r2SCAN ΔSCF run on wurtzite gallium nitride, defect pair of Li incorporated on the Ga sublattice and Sc incorporated on the Ga sublattice, charge -2, atom: Sc with 4 N at 1.98 to 2.12 Å, part of the defect (remark: such values missed their lab check, which had only other elements) finished: core-level Sc 2p binding-energy shift (relative to Sc on Ga's site at charge 0) = -1.05 eV, initial-state part of the Sc 2p shift (relative to Sc on Ga's site at charge 0) = -1.05 eV, final-state (screening) part of the Sc 2p shift (relative to Sc on Ga's site at charge 0) = 0.00 eV